DFT results

PSG with a cation fraction P/(P + Si) of 1/9 (model Si32P4O74), reaction P-O + NH3 → P-NH2 + H-O of one molecule with one P-O bond, at one 1.58 Å bond picked for a low product, with the attacked P bonded to 4 O, and the leaving O to 1 P and 1 Si at an angle of 147° to the bond, in the product / r2SCAN+rVV10 (remark: the glass is a bond-switching model) / Bader charge on the attacked P atom 3.71 e / net Bader charge on the departing O -1.48 e / q_Bader(N of the molecule) -1.59 e / transferred-H Bader charge 0.66 e